Calculated properties

- HfCo2Ni2Ga3 [P-4m2]: MACE-MPA-0 (machine-learned potential) elastic stiffness c44 77.26 GPa, VRH Poisson's ratio 0.356, longitudinal sound velocity v_l (polycrystalline) 4.815 km s⁻¹, isotropic aggregate V_S 2.275 km s⁻¹, Θ_D (elastic) 323.8 K
- Cs2KYBr6 [No. 225], +1.2% (001) biaxial strain: GW (G₀W₀@HSE06) calculated bandgap energy 6.93 eV
- WCo2 [No. 12], at 12 gigapascals: PET-OMat-S (machine-learned potential) volume per atom 11.7 Å^3/atom
- CSe2 [P42/mnm], at 6 GPa: B3LYP calculated bandgap energy 2.12 eV
- OsO2F4 [P61], +1.5% biaxial strain in the (0001) plane: DFT (LDA) calculated bandgap energy 2.05 eV
- MgCuAgZn6 [Cm], +0.75% biaxial strain in the (010) plane: DFT-HSE06 calculated bandgap energy 0.00 eV
- MgSc5Ni3Au3 [No. 44]: DFT-r2SCAN E_form -0.61 eV/atom
- D019 Ti3In, uniaxial strain ∥ [1-100]: +1%, transverse dimensions constant: SevenNet-l3i5 (machine-learned potential) E_strain 0.718 meV/atom, axial stress under uniaxial loading (tensile positive) 1.264 GPa
- Cr4MgGa [No. 129], using the Cr4AlGa cell parameters: PET-OMat-S (machine-learned potential) B_0 173 GPa
- B4NAsSb2 [No. 156]: DFT-r2SCAN E_form 0.54 eV/atom
- Cd5MgS3Te3 [No. 8]: DFT-HSE06 ρ 4.974 g/cc, mean nearest-neighbour (NN) spacing 2.598 angstrom, cell parameter a 16.23 angstrom, b 4.390 angstrom, lattice parameter c 10.36 angstrom, lattice parameter β (conventional cell) 105.4 degrees
- HfIrSb [No. 131]: DFT-PBEsol volume per atom 21.1 Å^3/atom
- TlRbSn2O3 [No. 166]: BEEF-vdW electron band mass 0.49 mₑ
- SnPbSeTe [No. 129], -1.5% (001) biaxial strain: TASK median photon energy of the optical transitions 2.152 eV
- Y6IrO12 [No. 148], uniaxial strain ∥ [0001]: +4.5%: DFT-PBEsol (remark: doubtful) directional harmonic mean hole mass ⟨1/m_h*⟩⁻¹ 3.145 mₑ
- TiZr2S5Se [Cm], -2.25% biaxial strain in the (001) plane, other dimensions held: HSE06+D3(BJ) calculated E_g^dir 1.216 eV, median photon energy of the optical transitions 3.914 eV
- CuFe2Se4 [C2/m]: PET-OMat-S (machine-learned potential) (remark: without LO-TO splitting) highest optical phonon frequency at Γ 274 cm⁻¹
- UCuGa [No. 194]: TM calculated bandgap energy 0.00 eV
- Hf3TaS2Se4Te2 [No. 156]: SevenNet-0 (machine-learned potential) (remark: doubtful: it includes the strain energy of another functional's geometry) E_form -1.07 eV/atom
- PbZn4Te5 [No. 166]: DFT-r2SCAN (remark: doubtful) mean density of states in a window of roughly ±0.2 eV centred on E_F 0.242 states/eV per atom
- Nb2MoNi [No. 225]: PET-OMat-S (machine-learned potential) (remark: without LO-TO splitting) highest optical phonon frequency at Γ 220 cm⁻¹
- Ru2Co5Ni3 [No. 156]: PET-OMat-S (machine-learned potential) volume per atom 11.6 Å^3/atom
- L12 CoPt3, +2% biaxial (110) strain at constant perpendicular cell length: MEAM (force field) E_strain 18.61 meV/atom, average in-plane stress (tensile positive) 9.820 GPa
- potassium molybdate [No. 227], using the Ag2MoO4 cell parameters: DFT-HSE06 mean nearest-neighbour (NN) spacing 1.967 angstrom, average distance from the K site to its 6 nearest neighbors 2.523 angstrom